First-principles data

Compound & Theory & Remark & Result \\
\hline
gas-phase reaction Mo(OMe)5 → MoH(OMe)4 + HCHO & PBE0-D3(BJ) & not checked against measurements & reaction enthalpy at 298 K 203.0 kJ/mol; reaction entropy at 298 K and 1 bar 166 J/(mol K) \\
vapor-phase oxidative addition (OA) step PtCl2(CO)2 + SiH2Cl2 → Pt(SiH2Cl)Cl3(CO)2 & ωB97M-V//ωB97X-D3(BJ) & this method missed its lab check on transition metals' reaction enthalpies & reaction enthalpy at 298 K 114.0 kJ/mol; Gibbs energy of reaction at 100 °C and 1 bar 171.3 kJ/mol; Gibbs energy of reaction at 200 °C and 1 bar 187.6 kJ/mol; Gibbs energy of reaction at 300 °C and 1 bar 203.8 kJ/mol; Gibbs energy of reaction at 400 °C and 1 bar 219.9 kJ/mol \\